DFT results

Formula & Space group & System & Theory & Result \\
\hline
tetragonal Cl$_{6}$HMnRb$_{2}$ & I4/mmm, No. 139 & - & r2SCAN+U+rVV10 & CBM effective mass 2.00 m_e \\
monoclinic Al1 B1 Be1 O7 Y2 & P2_1 & - & r2SCAN+SOC & SOC-corrected r2SCAN band gap 5.72 eV \\
Rb5AgO2(CO3) & Pmm2 & - & r2SCAN+rVV10 shifted to the HSE06 gap & computed excess of the optical onset over the energy gap 0.67 eV; direct-transition absorption onset at α = 10 × 10⁴ cm⁻¹ 4.26 eV; optical absorption coefficient for vertical transitions at a wavelength of 589 nm 0.00 per μm; ideal PCE at 0.5 μm absorber thickness (direct transitions only) 3.4 % \\
cubic Fe$_{4}$PdTa & F-43m, No. 216 & - & r2SCAN & n(Ta 5d) per atom summed over filled states 4.1; E$_{F}$-referenced center of mass of the occupied Ta 5d partial DOS -2.68 eV; n(Fe 3d) per atom summed over filled states 6.8; E$_{F}$-referenced center of mass of the occupied Fe 3d partial DOS -2.64 eV; n(Pd 4d) per atom summed over filled states 9.2; E$_{F}$-referenced center of mass of the occupied Pd 4d partial DOS -3.57 eV \\
monoclinic Ni(IO$_{3}$)$_{2}$·4H$_{2}$O & P2$_{1}$/c, No. 14 & - & r2SCAN+rVV10 & CBM effective mass 3.50 m_e \\
rhombohedral KP$_{3}$Zn$_{4}$ & R-3m, No. 166 & - & r2SCAN & mean Bader atomic volume of potassium 20.8 Å3; mean Bader atomic volume of zinc 14.6 Å3; mean Bader atomic volume of phosphorus 26.7 Å3 \\
hexagonal OSb$_{3}$Zr$_{5}$ & P6$_{3}$/mcm, No. 193 & - & r2SCAN & volume per atom 20 Å³ per atom \\
triclinic C$_{34}$H$_{32}$N$_{4}$O$_{8}$Zn$_{2}$ & P-1, No. 2 & - & r2SCAN+rVV10 & n(C 2p) per atom summed over filled states 2.7; occupied C 2p band centre relative to the VBM -5.08 eV; n(O 2p) per atom summed over filled states 4.8; occupied O 2p band centre relative to the VBM -3.65 eV \\
monoclinic F$_{5}$Ta & P2$_{1}$/c, No. 14 & - & r2SCAN+rVV10 & computed band gap E$_{g}$ 6.3 eV \\
monoclinic Br$_{4}$CuLa & C2/c, No. 15 & - & r2SCAN+SOC & spin-orbit-induced spin splitting in the valence band 0.00 meV; valence-band spin-splitting strength α$_{v}$ 0.00 eV Å; conduction-band spin splitting 0.00 meV; CB spin-splitting coefficient α 0.00 eV Å \\
monoclinic HgSb$_{2}$Se$_{4}$ & C2/m, No. 12 & 121Sb Mössbauer spectrum & r2SCAN+rVV10 & average Mössbauer isomer shift (IS) referenced to InSb -6.52 mm/s \\
Ag2Si2O5 & Pbcn & - & r2SCAN & formation energy from the elements -2.0 eV per atom \\
orthorhombic Cr$_{2}$IrRh & Pmm2, No. 25 & - & r2SCAN & size of the spin moment per chromium atom with spin-orbit interaction included 2.55 μB \\
monoclinic Sb$_{3}$Se$_{4}$ & C2/m, No. 12 & - & r2SCAN+rVV10 & color coordinate L* 78; CIELAB red-green coordinate a* 1; b* value -4; CIELAB chroma 4 \\
Ti2TaIr3 & Pmma & - & r2SCAN & Ti 3d partial density of states at the Fermi level per eV per Ti atom 0.98; Ta 5d partial density of states at the Fermi level per eV per Ta atom 1.17; Ir 5d partial density of states at the Fermi level per eV per Ir atom 0.40 \\
Sr10Mg5W2Mo3O30 & C2/m & - & r2SCAN & m$_{e}$*[010] 0.92 m_e; m$_{e}$* along a 1.0 m_e \\
K3AlF6 & Fm-3m & - & r2SCAN & Al–F nearest-neighbor distance 1.81 angstrom; K–F nearest-neighbor distance 2.47 angstrom \\
monoclinic O$_{3}$SnSr & C2/m, No. 12 & - & r2SCAN & elastic tensor component C$_{44}$ 71.1 GPa; elastic tensor component C$_{55}$ 55.4 GPa; elastic tensor component C$_{66}$ 18.2 GPa; elastic tensor component C$_{15}$ -37.3 GPa; elastic tensor component C$_{25}$ 19.7 GPa; elastic tensor component C$_{35}$ 10.7 GPa \\
Tl2SrI8 & C2/m & - & r2SCAN+rVV10 & n(Tl 6s) per atom summed over filled states 1.3; occupied Tl 6s band centre relative to the VBM -6.21 eV; n(Tl 6p) per atom summed over filled states 1.6; n(I 5p) per atom summed over filled states 5.3; occupied I 5p band centre relative to the VBM -1.38 eV \\
YMgZr2 & P4mm & - & r2SCAN & magnetic polarization J 0.048 T; P(E$_{F}$) -7 % \\
LiPb2SbS4 & Imma & - & r2SCAN & ε$_{1}$ at 633 nm 18; imaginary part of the dielectric function at 633 nm 17 \\
monoclinic Br$_{6}$Cu$_{2}$MnTl$_{2}$ & C2/m, No. 12 & - & r2SCAN+U+rVV10 & hull distance 69 meV per atom; ρ$_{calc}$ 5.79 g/cm^3; formation enthalpy with spin-orbit coupling -0.728 eV per atom \\
monoclinic Ir$_{2}$Sn$_{4}$Sr$_{3}$ & C2/m, No. 12 & - & r2SCAN & Ir–Sn nearest-neighbor distance 2.62 angstrom; Sr–Ir nearest-neighbor distance 3.27 angstrom; Sr–Sn nearest-neighbor distance 3.43 angstrom \\
orthorhombic Li$_{5}$S$_{4}$Y & Immm, No. 71 & - & r2SCAN & Li–S nearest-neighbor distance 2.42 angstrom; Y–S nearest-neighbor distance 2.70 angstrom \\
orthorhombic Ca$_{3}$GeTe$_{4}$ & Pmn2$_{1}$, No. 31 & - & r2SCAN+rVV10 & volume per atom 31 Å³ per atom \\
monoclinic Cl$_{6}$Cu$_{2}$HgRb$_{2}$ & C2/m, No. 12 & - & r2SCAN+rVV10 & formation energy from the elements -1.3 eV per atom \\
trigonal F$_{6}$LiNpTl & P-31c, No. 163 & - & r2SCAN+U & hull distance 86 meV per atom; ρ$_{calc}$ 5.67 g/cm^3 \\
monoclinic Ag$_{2}$Cr$_{2}$S$_{6}$V & C2/m, No. 12 & - & r2SCAN & average QTAIM charge of Ag 0.42 e; average QTAIM charge of Cr 1.40 e; average QTAIM charge of V 1.62 e; average QTAIM charge of S -0.88 e \\
monoclinic K$_{2}$S$_{6}$Sc$_{2}$Sn & C2/m, No. 12 & - & HSE06 & computed band gap E$_{g}$ 2.2 eV \\
BaMg2InGa & I4mm & - & r2SCAN & modulus of rigidity (G) 28.4 GPa; modulus of elasticity in tension 68.4 GPa; lateral contraction ratio ν 0.21; ρ$_{calc}$ 4.42 g/cm^3; incompressibility K 38.8 GPa; universal elastic anisotropy index 0.22 \\
orthorhombic F$_{11}$YbZr$_{2}$ & Ibam, No. 72 & - & r2SCAN & mean Bader atomic volume of ytterbium 11.7 Å3; mean Bader atomic volume of zirconium 9.7 Å3; mean Bader atomic volume of fluorine 14.4 Å3 \\
monoclinic MoNaO$_{5}$Sb & P2$_{1}$/c, No. 14 & - & r2SCAN & bulk modulus divided by modulus of rigidity 2.13; longitudinal sound velocity 4.04 km/s; transverse elastic wave velocity v$_{t}$ 2.17 km/s; average sound velocity 2.42 km/s; Debye temperature T$_{D}$ 286 K; amorphous limit of the lattice thermal conductivity 0.73 W/m·K \\